{"compound": "the reaction RuCp(CO)* → Ru(Cp)* + CO* on Ru(0001)", "method": "r2SCAN+rVV10//rev-vdW-DF2", "remark": "this method puts whole depositions too far uphill", "reaction energy (each species adsorbed separately) [eV]": -0.04}
{"compound": "the reaction CH3CH2OH* → CH2CH2OH* + H* on Mo(110) precovered with 5.3 Br per nm²", "system": "1.12 nm² cell", "method": "optB88-vdW//rev-vdW-DF2", "remark": "not checked against measurements; the layer rearranges into a higher form than its reference, and a lower one may exist", "reaction energy (each species adsorbed separately) [eV]": 0.08}